formula & system & method & transition level above valence band (-1/-2) [eV] & transition level below conduction band (-1/-2) [eV] \\
\hline
rock-salt BaSe & vacant barium site (VBa) & r2SCAN+rVV10 with HSE06 band edges & 0.92 & 1.88 \\